According to harmonic transition-state theory on optB88-vdW//rev-vdW-DF2, the reaction Si2Cl6* → 2 SiCl3* on Ni/Si-terminated NiSi(010) (axes b < a < c) (remark: the same calculation in rev-vdW-DF2 missed its lab check on barriers; a lower path, on which other bonds change too, may exist; DFT didn't follow the whole path) has a log10 of the forward rate constant in s⁻¹ (200 °C) of 8.6, a log10 of the forward rate constant in s⁻¹ (300 °C) of 9.3, a log10 of the forward rate constant in s⁻¹ (400 °C) of 9.7, a log10 of the backward rate constant in s⁻¹ (300 °C, per site at unit coverages) of -4.3 and a log10 of the reaction probability per collision from the gas (300 °C) of -2.0.
According to harmonic transition-state theory on r²SCAN+rVV10//rev-vdW-DF2, Ti(C6H6)2* → Ti(C6H6)* + C6H6* on N/Ti-terminated TiN(100) (remark: the same calculation in rev-vdW-DF2 missed its lab check on barriers; the path may rise further; only an estimate, as no saddle converged) has a log10 of the forward rate constant in s⁻¹ (200 °C) of -7.0, a log10 of the forward rate constant in s⁻¹ (300 °C) of -3.3, a log10 of the forward rate constant in s⁻¹ (400 °C) of -0.7, a log10 of the backward rate constant in s⁻¹ (300 °C, per site at unit coverages) of -1.9 and a log10 of the reaction probability per collision from the gas (300 °C) of -10.5.